formula & symmetry & system & functional & result & measured \\
\hline
HfNb2CN2 & I4mm & - & MACE-MPA-0 (machine-learned potential) & G_VRH 132.8 GPa; Young's modulus E in the Hill approximation 346.6 GPa; elastic stiffness constant C11 498.3 GPa; elastic stiffness constant C12 268.3 GPa; elastic stiffness constant C13 157.4 GPa; elastic stiffness constant C33 519.7 GPa & - \\
Ba1 O6 Sr1 Zr2 & Fm-3m, #225 & keeping the BaSrTi2O6 lattice & DFT (PBEsol) & G_VRH 138.2 GPa; Young's modulus E in the Hill approximation 362.2 GPa; elastic stiffness constant C11 643.0 GPa; elastic stiffness constant C12 157.1 GPa; elastic stiffness constant C44 92.90 GPa & - \\
C3 Hf4 N1 & Pm-3m, #221 & - & MACE-MPA-0 (machine-learned potential) & G_VRH 216.2 GPa; Young's modulus E in the Hill approximation 524.4 GPa; elastic stiffness constant C11 609.8 GPa; elastic stiffness constant C12 151.7 GPa; elastic stiffness constant C44 207.9 GPa; Voigt-Reuss-Hill Poisson ratio ν_VRH 0.213 & - \\
bcc iron & Im-3m, #229 & P = 2 GPa & MACE-MPA-0 (machine-learned potential) & G_VRH 100.9 GPa; Young's modulus E in the Hill approximation 259.9 GPa; elastic stiffness constant C11 294.8 GPa; elastic stiffness constant C12 159.5 GPa; elastic stiffness constant C44 131.8 GPa; Voigt-Reuss-Hill Poisson ratio ν_VRH 0.288 & Fe (Im-3m) at ambient pressure: shear modulus = 80.26 GPa (298 K, 99.9% Fe), Young's modulus = 211.4 GPa (293 K, soft), Poisson's ratio = 0.291 (isotropic-solid value); Fe (bcc, Im-3m) at ambient pressure: C11 = 228 GPa (single crystal, 298 K), C12 = 146.5 GPa; Fe (α (ferrite), Im-3m) at ambient pressure: C44 = 116 GPa (single crystal) \\
Ge1 Pb1 Si14 & P-42m, #111 & - & GFN1-xTB (tight binding) & G_VRH 38.73 GPa; Young's modulus E in the Hill approximation 99.46 GPa; elastic stiffness constant C11 114.7 GPa; elastic stiffness constant C12 57.31 GPa; elastic stiffness constant C13 57.58 GPa; elastic stiffness constant C33 115.9 GPa & - \\
Cr1 N3 Nb1 Ti1 & P3m1, #156 & - & PET-OMat-S (machine-learned potential) & G_VRH 122.6 GPa; Young's modulus E in the Hill approximation 315.2 GPa; elastic stiffness constant C11 428.8 GPa; elastic stiffness constant C12 160.7 GPa; elastic stiffness constant C13 172.6 GPa; elastic stiffness constant C33 346.5 GPa & - \\
wurtzite indium phosphide & - & - & MACE-MPA-0 (machine-learned potential) & G_VRH 28.24 GPa; Young's modulus E in the Hill approximation 74.01 GPa; elastic stiffness constant C11 105.4 GPa; elastic stiffness constant C12 55.41 GPa; elastic stiffness constant C13 37.11 GPa; elastic stiffness constant C33 115.7 GPa & InP (zincblende, F-43m): shear modulus = 36.5 GPa (isotropic polycrystal average), Young's modulus = 92 GPa (single crystal, 300 K, any direction within (111) plane, derived from measured elastic constants, ultrasound velocity) \\
Hg1 S2 Se1 Zn2 & Cm, #8 & - & Stillinger-Weber (force field) & G_VRH 28.87 GPa; Young's modulus E in the Hill approximation 76.72 GPa; Voigt-Reuss-Hill Poisson ratio ν_VRH 0.329; longitudinal wave velocity of the polycrystalline aggregate 4.416 km s⁻¹; transverse sound velocity vt of the polycrystalline aggregate 2.230 km s⁻¹; θD from the mean sound velocity 263.2 K & - \\
Pd1 Sn1 Th1 & F-43m, #216 & - & DFT (PBEsol) & G_VRH 44.50 GPa; Young's modulus E in the Hill approximation 117.5 GPa; elastic stiffness constant C11 186.8 GPa; elastic stiffness constant C12 70.47 GPa; elastic stiffness constant C44 37.18 GPa & - \\
YHf2Zr & Pmm2 & - & SevenNet-0 (machine-learned potential) & G_VRH 10.09 GPa; Young's modulus E in the Hill approximation 29.05 GPa; Voigt-Reuss-Hill Poisson ratio ν_VRH 0.440; longitudinal wave velocity of the polycrystalline aggregate 3.222 km s⁻¹; transverse sound velocity vt of the polycrystalline aggregate 1.056 km s⁻¹; θD from the mean sound velocity 122.9 K & - \\
Co1 Cu1 & R-3m, #166 & - & MEAM (force field) & G_VRH 67.06 GPa; Young's modulus E in the Hill approximation 180.7 GPa; energy relative to the P-6m2 phase -0.76 meV/atom; Voigt-Reuss-Hill Poisson ratio ν_VRH 0.347; longitudinal wave velocity of the polycrystalline aggregate 5.720 km s⁻¹; transverse sound velocity vt of the polycrystalline aggregate 2.767 km s⁻¹ & - \\
As1 Mo1 P1 & Cm, #8 & - & SevenNet-0 (machine-learned potential) & G_VRH 39.33 GPa; Young's modulus E in the Hill approximation 108.0 GPa; Voigt-Reuss-Hill Poisson ratio ν_VRH 0.372; longitudinal wave velocity of the polycrystalline aggregate 5.250 km s⁻¹; transverse sound velocity vt of the polycrystalline aggregate 2.367 km s⁻¹; θD from the mean sound velocity 315.9 K & - \\
Ge5 S2 Se3 & R-3m, #166 & - & PET-OMat-S (machine-learned potential) & G_VRH 33.83 GPa; Young's modulus E in the Hill approximation 84.59 GPa; elastic stiffness constant C11 101.2 GPa; elastic stiffness constant C12 29.10 GPa; elastic stiffness constant C13 41.78 GPa; elastic stiffness constant C33 81.00 GPa & - \\
VNb2CN2 & P-6m2 & - & MACE-MPA-0 (machine-learned potential) & G_VRH 104.1 GPa; Young's modulus E in the Hill approximation 278.4 GPa; elastic stiffness constant C11 450.0 GPa; elastic stiffness constant C12 191.0 GPa; elastic stiffness constant C13 192.2 GPa; elastic stiffness constant C33 526.7 GPa & - \\
4H-gold & - & - & EAM (force field) & G_VRH 27.98 GPa; Young's modulus E in the Hill approximation 79.49 GPa; elastic stiffness constant C11 210.0 GPa; elastic stiffness constant C12 155.7 GPa; elastic stiffness constant C13 135.4 GPa; elastic stiffness constant C33 223.9 GPa & Au (Fm-3m): shear modulus = 28 GPa (hard); Au (fcc, Fm-3m): Young's modulus = 79 GPa (293 K, annealed) \\
Al3 As2 Sb1 & P3m1, #156 & - & DFT (PBEsol) & G_VRH 34.79 GPa; Young's modulus E in the Hill approximation 88.40 GPa; elastic stiffness constant C11 116.3 GPa; elastic stiffness constant C12 40.10 GPa; elastic stiffness constant C13 34.50 GPa & - \\